Simulation summary

the reaction AlCl3* → AlCl2* + Cl* on Ru(0001)
functional: harmonic transition-state theory on RPBE//rev-vdW-DF2
remark: it probably has a faster way to split; no saddle, as the path falls straight to the products
log10 of the forward rate constant in s⁻¹ (200 °C): 12.4
log10 of the forward rate constant in s⁻¹ (300 °C): 12.4
log10 of the forward rate constant in s⁻¹ (400 °C): 12.4
log10 of the backward rate constant in s⁻¹ (300 °C, per site at unit coverages): 9.9
log10 of the reaction probability per collision from the gas (300 °C): 0.0

the reaction BCl2* → BCl* + Cl* on Mo(110)
functional: harmonic transition-state theory on RPBE//rev-vdW-DF2
log10 of the forward rate constant in s⁻¹ (200 °C): 12.3
log10 of the forward rate constant in s⁻¹ (300 °C): 12.4
log10 of the forward rate constant in s⁻¹ (400 °C): 12.4
log10 of the backward rate constant in s⁻¹ (300 °C, per site at unit coverages): 0.9